Simulation summary

| compound | system | theory | remark | result |
|---|---|---|---|---|
| shorted thin-film capacitor of wurtzite-structured Al0.67Sc0.33N(0001) with Si-terminated CoSi2(111) as top and bottom electrodes | 8 cation planes thick, ordered alloy with zigzag chains of the rarer cation, fluorite-type CoSi2 strained to fit the film, abrupt single-domain model, polarized from bottom to top, with one N moved from the film's outermost layer into the electrode at the top interface, one per 83 Å², neutral cell | LDA on r2SCAN+rVV10 geometries | not checked against measurements; an electrode reconstructed | energy to move that N into the electrode 4.17 eV |
| short-circuited metal-insulator-metal stack (metal: Mo(110), insulator: wurtzite AlN(0001)) | 8 cation planes thick, bcc Mo strained to fit the film, abrupt single-domain model, polarized from bottom to top, with one N moved from the film's outermost layer into the electrode at the top interface, one per 42 Å², neutral cell | r2SCAN+rVV10 | not checked against measurements | energy to move that N into the electrode 2.96 eV; number of electrons that the defect gives the bottom electrode's own atoms (Bader) 0.03; number of electrons that the defect gives the top electrode's own atoms (Bader) -0.79; Bader charge of the moved N -1.35 e; depth of the moved N past the electrode's first metal plane 0.97 Å |